Computed values

tetragonal Zr6TiV3Ag2 [I4mm, #107] was studied in PBEsol+DMFT, where its largest long-lived d-shell local moment in the paramagnetic state equals 1.203 μ_B, its maximum equal-time d-shell moment equals 2.225 μ_B and its m*/m_band equals 1.666.
YMn2GeSi [I4mm] was studied in GGA-PBEsol, where its volume per atom equals 16 Å³/atom.
Within GGA-PBEsol, tetragonal BaPtSi3 [I4mm, #107] (-1.5% equibiaxial strain in (001)) is found to have a density of states N(E) averaged over approximately E_F ± 0.2 eV of 0.312 states/eV per atom, an E(ε) − E(0) of 5.168 meV/atom and a mean in-plane stress (negative in compression) of -3.055 GPa.
Within r²SCAN, rhombohedral NiSbSn [R-3m, #166] is found to have a density of states N(E) averaged over approximately E_F ± 0.2 eV of 0.483 states/eV per atom.
monoclinic Y2SnTe4 [Cm, #8] (P = 1 GPa) was studied in HSE, where its length of lattice vector a equals 15.69 Å, its b equals 4.355 Å, its lattice constant c equals 7.861 Å, its crystallographic density D_x equals 5.622 g/cm³, its average nearest-neighbor distance ⟨d_NN⟩ equals 3.015 Å and its min. Y–1NN distance equals 3.004 Å.
tetragonal Ba2Ag4InSn3 [P-4m2, #115] was studied in GGA-PBEsol, where its frequency of the lowest Γ-point optical mode (negative values denote imaginary frequencies) equals 18.85 cm-1.
Within revTPSS, cubic argon (Ar) [Fm-3m, #225] (P = 4.5 GPa) is found to have a harmonic mean of the directional hole effective masses of 1.656 m_0.
trigonal Ni2Pd4Cu3Sn3 [P3m1, #156] (P = 2 GPa) was studied in GGA-PBEsol, where its density of states N(E) averaged over approximately E_F ± 0.4 eV equals 0.474 states/eV per atom.